Calculated properties

crystal & space group & system & functional & remark & result \\
\hline
amorphous HfO$_{2}$ surface with OH at an areal density of 6.7 nm⁻² & - & N atom (in C9H17N2Zr; bonded to 2 C and Zr) of the adsorbed product of the step O-H* + ZrCp(NMe2)3 → O-Zr(C5H5)(NMe2)2* + HNMe2, adsorbate coverage of 0.84 per nm² & HSE06 ΔSCF on r²SCAN+rVV10 geometries & not checked against measurements; one small patch, and a learned potential made the glass; the product may have lower forms & core-level N 1s binding-energy shift (relative to N bonded to 2 C and Zr in gaseous ZrCp(NMe2)3, a mean over 3 such atoms) -0.94 eV \\
hydroxylated bixbyite In2O3(111), with 3.4 bridging OH per nm² & - & N atom (in C12H33HfN4; bonded to H, 2 C and Hf; donating an H bond to O) of reacted Hf(NEtMe)4 (turned into C12H33HfN4 (with H from the slab, on O)), coverage 0.56 per nm² & HSE06 ΔSCF on r²SCAN+rVV10 geometries & not checked against measurements; other products may be lower & core-level N 1s binding-energy shift (relative to N bonded to 2 C and Hf in gaseous Hf(NEtMe)4) 1.34 eV \\
clean Co(0001) surface & - & N atom (in C6H18N3Si; bonded to 2 C and Si, and to Co of the surface; one of 2 alike) of reacted SiH(NMe2)3 (split into C6H18N3Si (on Co) and H (on Co)), adsorbate coverage of 1.19 per nm² & r²SCAN ΔSCF on r²SCAN+rVV10 geometries & not checked against measurements; other products may be lower & core-level N 1s binding-energy shift (relative to N bonded to 2 C and Si in gaseous SiH(NMe2)3, after adding the adsorbate-free surface's work function) 0.00 eV \\
slab of GaN with SiO$_{2}$-covered polar faces & - & N atom (bonded to 1 Si at 1.70 Å and 3 Ga at 2.03 to 2.08 Å; bonded to the added Si; 1.3 Å into the GaN from the interface at the Ga face (0001) of GaN) at a Ga dangling bond (backed by three N) with Si in place of the Ga (charge +2; 1.3 Å into the GaN from the interface at the Ga face (0001) of GaN) in a stack & HSE06 ΔSCF & atoms' shifts narrowly missed their lab check; one small model of the interface & core-level N 1s binding-energy shift (relative to the mean line inside the GaN without the defect) 1.47 eV \\
clean (10$\bar{1}$0)-oriented AlN surface & - & N atom (bonded to 2 C and Hf, and to Al of the surface; one of 3 alike) of intact adsorbed Hf(NEtMe)4, adsorbate coverage of 0.59 per nm² & r²SCAN ΔSCF on r²SCAN+rVV10 geometries & not checked against measurements; partly dissociated, with a bond stretched by over 18%; at best metastable, as a reacted form is lower & core-level N 1s binding-energy shift (relative to N bonded to 2 C and Hf in gaseous Hf(NEtMe)4) 0.57 eV; initial-state part of the N 1s shift (relative to N bonded to 2 C and Hf in gaseous Hf(NEtMe)4) 1.55 eV; final-state (screening) part of the N 1s shift (relative to N bonded to 2 C and Hf in gaseous Hf(NEtMe)4) -0.98 eV \\
α-quartz SiO$_{2}$(0001) with a geminal silanol density of 9.7 nm⁻² & - & N atom (in C11H25HfN3; bonded to H, 2 C and Hf; donating an H bond to O; N-C 1.47 to 1.48 Å, N-Hf 2.31 Å) of reacted HfCp(NMe2)3 (turned into C11H25HfN3 (with H2 from the slab, on O)), adsorbate coverage of 0.70 per nm² & r²SCAN ΔSCF on r²SCAN+rVV10 geometries & not checked against measurements; other products may be lower & core-level N 1s binding-energy shift (relative to N bonded to 2 C and Hf in gaseous HfCp(NMe2)3, a mean over 3 such atoms) 2.47 eV; initial-state part of the N 1s shift (relative to N bonded to 2 C and Hf in gaseous HfCp(NMe2)3, a mean over 3 such atoms) 2.70 eV; final-state (screening) part of the N 1s shift (relative to N bonded to 2 C and Hf in gaseous HfCp(NMe2)3, a mean over 3 such atoms) -0.23 eV \\
pseudomorphic Al0.25Ga0.75N on GaN(0001) & - & N atom (bonded to 1 H at 1.00 Å and 3 Ga at 1.95 Å; bonded to the added H; 1.2 Å into the Al0.25Ga0.75N from the interface at the Ga face (0001) of GaN) at interstitial H (charge +1; 0.2 Å into the Al0.25Ga0.75N from the interface at the Ga face (0001) of GaN) in a stack & PBEsol ΔSCF on HSE06 geometries & atoms' shifts narrowly missed their lab check; one small model of the interface; the alloy is an ordered stand-in; includes this model's interface dipole & core-level N 1s binding-energy shift (relative to the mean line inside the GaN without the defect) 1.11 eV; initial-state part of the N 1s shift (relative to the mean line inside the GaN without the defect) 0.72 eV; final-state (screening) part of the N 1s shift (relative to the mean line inside the GaN without the defect) 0.39 eV \\
wurtzite GaN & P63mc & Ir on Ga's site, charge +2, atom: N with 1 Ir at 1.93 Å and 3 Ga at 2.02 Å, 1.9 Å from the defect & r²SCAN ΔSCF & such values missed their lab check; less sure, as charge may have moved towards the hole & core-level N 1s binding-energy shift (relative to the perfect crystal) 1.72 eV; final-state (screening) part of the N 1s shift (relative to the perfect crystal) -0.46 eV \\
slab of GaN with Si$_{3}$N$_{4}$-covered polar faces & - & N atom (bonded to 3 Si at 1.68 to 1.81 Å; 2.8 Å from the defect's centre; 5.1 Å into the amorphous Si3N4 from the interface at the Ga face (0001) of GaN) at an N dangling bond (backed by two Si) (charge -1; 3.2 Å into the amorphous Si3N4 from the interface at the Ga face (0001) of GaN) in a stack & r²SCAN ΔSCF on HSE06 geometries & atoms' shifts narrowly missed their lab check; one small model of the interface; the defect has rebonded away from its first site; includes this model's interface dipole & core-level N 1s binding-energy shift (relative to the mean line inside the GaN without the defect) -0.13 eV \\
(0001)-oriented β-Si$_{3}$N$_{4}$ with surface concentrations of 6.0 × 10¹⁴ NH$_{2}$/cm² and 6.0 × 10¹⁴ NH/cm² & - & N atom (in C8H20N3W; bonded to 2 H and W) of the adsorbed product of the step N-W(NtBu)2(NMe2)* + NH3 → N-W(NtBu)2(NH2)* + HNMe2 (earlier: W(NtBu)2(NMe2)2 binds at N-H and loses NMe2 as HNMe2), adsorbate coverage of 0.67 per nm² & PBEsol ΔSCF on r²SCAN+rVV10 geometries & not checked against measurements; the product may have lower forms & core-level N 1s binding-energy shift (relative to N bonded to 3 H in gaseous NH3) -2.91 eV \\
(0001) Al$_{0.25}$Ga$_{0.75}$N capped with Al$_{2}$O$_{3}$ & - & N atom (bonded to 2 Al at 1.93 to 2.10 Å and 2 Ga at 1.93 to 1.96 Å; 3.2 Å from the defect's centre; 0.8 Å into the Al0.25Ga0.75N from the interface at the N face (000-1) of Al0.25Ga0.75N) at an N dangling bond (backed by three Al) (charge -1; 1.3 Å into the Al0.25Ga0.75N from the interface at the N face (000-1) of Al0.25Ga0.75N) in a stack & HSE06 ΔSCF & atoms' shifts narrowly missed their lab check; one small model of the interface; the glass has partly ordered & core-level N 1s binding-energy shift (relative to the same atom without the defect) -0.33 eV \\
junction of amorphous HfO$_{2}$ and amorphous SiO$_{2}$ between TiN(001) slabs with its oxygen content raised by 1.7 atoms per square nanometer & - & N atom (bonded to 6 Ti at 2.09 to 2.13 Å; 3.5 Å from the defect's centre; 2.1 Å into the electrode from the electrode's outer plane against the amorphous HfO2) at interstitial H (3.2 Å into the electrode from the electrode's outer plane against the amorphous HfO2) in a stack & r²SCAN ΔSCF & atoms' shifts narrowly missed their lab check; one small model of the interface; the stack has a lower, rebuilt form & core-level N 1s binding-energy shift (relative to the same atom without the defect) -0.07 eV \\